{"formula": "SrLa2Mg3Sb2O12", "sg": "P1", "xc": "r2SCANh, of the electrons alone, at long wavelengths", "birefringence": 0.013, "refractive index": 1.920}